DFT results

rev-vdW-DF2//r2SCAN+rVV10 gives the etch reaction GaF3(s) + 2 H(Me2amd)(g) → GaF(Me2amd)2(g) + 2 HF(g) (Me2amd = N,N'-dimethylacetamidinate) of bulk GaF<sub>3</sub> crystal (space group R-3c) (remark: only r2SCAN+rVV10 has a lab check's verdict) an overall reaction energy per atom removed of 1.81 eV. LAK on r2SCAN geometries gives an O atom (bonded to 3 Ga; 2.96 Å from the defect) at an O vacancy holding two H (charge +2; as one H on metal and a hydroxyl; the missing O was bonded to 3 Ga; nearest metals Ga at 1.8 Å, Ga at 1.9 Å, Ga at 2.2 Å, Ga at 3.4 Å and Ga at 3.7 Å) in amorphous gallium zinc oxide with an atomic Ga:Zn ratio of 5:1 (remark: such values missed their lab check; a learned potential made the glass) a ¹⁷O quadrupole coupling C_Q (eQV_zz/h) of 3.85 MHz.